Simulation summary

formula	symmetry	system	functional	remark	Eem^vert (e⁻ capture, initial q = -2) [eV]	vertical optical ionization energy, electron to the conduction band, initial charge state -3 [eV]
monoclinic HfO2	P21/c, no. 14	hydrogen-calcium pair (H(i)–Ca(Hf)), overall spin moment 1 μB when the defect charge is -2, 0 μB when it is -3, metastable arrangement when it is -2	HISS	one charge is never the lowest (negative U); the pair isn't bound at some charges; such values missed their lab check	0.65	4.87